DFT results

wurtzite zinc oxide (P6₃mc), Ag incorporated on the Zn sublattice neighboring N incorporated on the O sublattice, charge +3, spin 1/2, about Cs symmetry, nucleus: Zn with 3 O at 1.89 to 1.90 Å, 2.55 Å from the atom with the most spin | DD-PBE0 on HSE06 geometries | quadrupole coupling constant of ⁶⁷Zn: 63.6 MHz | net spin within the atom's Voronoi cell: 0.004 electrons